Simulation summary

| Compound | Space group | System | Theory | max. site magnetic moment [Bohr magnetons] | Minimum local magnetic moment (negative if antiparallel to the largest) [Bohr magnetons] | sum of local magnetic moments per 9-atom cell [Bohr magnetons] |
|---|---|---|---|---|---|---|
| Co | P6₃/mmc, No. 194 | free-standing (0001) slab, 1.78 nm thick,, 9 atomic layers | r²SCAN on rescaled PBEsol geometries | 1.89 | 1.81 | 16.49 |